Calculated properties

rev-vdW-DF2 gives FeSe (space group Cmme) (+3% uniaxial strain along [010]) a density of states within about 0.4 eV of the Fermi level of 0.644 states/eV per atom, a largest spin moment on one atom of 1.461 μB, an energy relative to the unstrained cell of 6.018 meV/atom and a uniaxial stress, positive in tension of 3.405 GPa.